First-principles data

(10-10)-oriented Sc2Pt3Sn surface (P-3m1, trigonal), 8.0-Å-thick slab by r2SCAN+SOC -> work function 4.05 eV
(101)-oriented TiNb2Si2 surface (P4/mbm, tetragonal), 9.2-Å-thick slab by r2SCAN+SOC -> work function 3.79 eV
(0001)-oriented CoNi surface (R-3m, rhombohedral), 8.0-Å-thick slab by PBEsol -> work function 5.10 eV
(11-20)-oriented FeCo3 surface (R-3m, rhombohedral), 6.2-Å-thick slab by HSE06 -> work function 3.96 eV
V8Au (I4/mmm), (100) surface, 13.3 Å film by PBEsol (remark: doubtful: a missing or small moment may come from starting with too little spin, or none) -> work function 4.07 eV
(10-10)-oriented InTeS2 surface (R-3m, rhombohedral), 6.5-Å-thick slab by LDA -> work function 5.21 eV
CaCuP2, (100)-oriented film, about 10 Å thick, orientation given in the ordered crystal's axes, with lanthanum in place of the outermost calcium by PBEsol -> work function 3.97 eV
Ni3ZnAl2 (P4/mmm), (110) surface, 8.1 Å film by HISS -> work function 4.89 eV
(11-20)-oriented NiAs-type IrSb surface, 6.0-Å-thick slab by r2SCAN -> work function 4.91 eV
(110)-oriented NiCuAl2 surface (P4/mmm, tetragonal), 8.2-Å-thick slab by r2SCAN -> work function 4.72 eV
(11-20)-oriented Au3Sb2 surface (R-3m, rhombohedral), 5.9-Å-thick slab by PBEsol -> work function 4.51 eV
(010)-oriented CoMnS3 surface (P21/m, monoclinic), 11.4-Å-thick slab by PBEsol (remark: doubtful) -> work function 5.38 eV
(101)-oriented RhPt2Zn3 surface (P4/mmm, tetragonal), 11.4-Å-thick slab by vdW-DF3-opt2 -> work function 4.90 eV
Mo2S2SeTe (Pm), sheet, 4 layers by rVV10 (remark: doubtful) -> work function 3.98 eV
(100)-oriented Ni5Ga2Si surface (I4/mmm, tetragonal), 3.6-Å-thick slab by HSE06 -> work function 4.53 eV
(100)-oriented CaZn2Al2 surface (I4/mmm, tetragonal), 4.1-Å-thick slab by r2SCAN -> work function 3.68 eV